crystal; space group; case; method; result
scheelite-type BaWO4; I41/a; +2% biaxial strain in the (001) plane; DD-r2SCANH; calculated smallest direct gap 7.948 eV
BeCdSeTe; Pmm2; -; TASK; calculated band gap 2.3 eV